A two-dimensional (2D) nanosheet of CuPdBr6 (space group C2/m, No. 12) (1 layer thick) was studied in LDA (remark: doubtful), where its work function equals 6.2 eV.
The (110) surface of HfCu2In (space group Fm-3m) (6.7 Å film) was studied in PBEsol, where its work function equals 4.6 eV.
the Rh5W (10-10) surface (space group P-62m, No. 189) (16.3 Å slab) was studied in PBEsol, where its work function equals 4.6 eV.
Within PBEsol, the (100) surface of LaRh2B2N (space group I4/mmm) (9.7 Å film) is found to have a work function of 4.0 eV.